Simulation summary

According to TPSS, Sc3Al [Pm-3m] has a calculated E_gap of 0.00 eV. According to HSE, Cd3HgTe4 [R3m] (+0.75% uniaxial strain along [1-100]) has an a-axis length of 4.664 Å, a c-axis length of 45.37 Å, a calculated density of 6.141 g/cc, a mean distance to the closest neighbouring atom of 2.843 Å, a shortest Te–neighbor distance in the first coordination shell of 2.842 Å and a d_max from Te to its first coordination shell of 2.848 Å. At the LDA level, ordered In0.75Ga0.25Te0.25Se0.5S0.25 [Cm] shows a calculated E_gap of 0.32 eV. At the MS2 level, MgZr3N [Pmmm] (pressurized to 4 GPa) shows a DOS near EF (about ±0.2 eV) of 0.560 states/eV per atom. At the HSE level, GaTaO4 [F-43m] (same cell size and shape as GaVO4) shows a calculated smallest valence-to-conduction band gap at the same k-point of 6.629 eV. According to r²SCAN, La2Zr2BiPb [Imma] has an enthalpy of formation of -0.63 eV/atom. According to GGA-PBEsol, ordered Ba0.5Sr0.5Cu [P4/mmm] (same cell size and shape as BaSrZn2) has a basal-plane ρe-ph at room temperature of 45.75 μΩ·cm, a phonon-limited resistivity along the c axis at room temperature of 43.01 μΩ·cm, an electron-phonon mass enhancement parameter λ of 0.668 and a conduction-electron mean free path at room temperature of 3.489 nm. According to GGA-PBEsol, SrCd5Se6 [C2/m] has a volume per atom of 23.5 Å³/atom. According to HSE12s, V5Si [Cmmm] (remark: without LO-TO splitting) has a highest optical phonon frequency at Γ of 428 cm-1. According to HSE, Sb5AlN3P3 [P3m1] has an enthalpy of formation of 0.32 eV/atom. According to r²SCANh, ordered BeGeP1.5Sb0.5 [C2] has a calculated E_gap of 1.12 eV. According to MACE-MPA-0 (machine-learned potential), Nb4CuAgAl6 [C2/m] has an enthalpy of formation of -0.26 eV/atom. At the HSE level, ZrAl7 [Fm-3m] shows a K0 of 93 GPa. According to HSE06+BSE, Ba2MgS2I2 [I4/mmm] has a n at 589 nm including e–h interaction of 2.341. At the HSE level, AgGa3As2Se2 [P-4m2] (under biaxial strain of +2.4% in the (110) plane) shows a lowest zone-center optical phonon frequency (negative if imaginary) of 35.76 cm-1. According to r²SCAN, Cs2NaCdF6 [Fm-3m] (+3.6% biaxial strain in the (001) plane) has a volume per atom of 18.6 Å³/atom.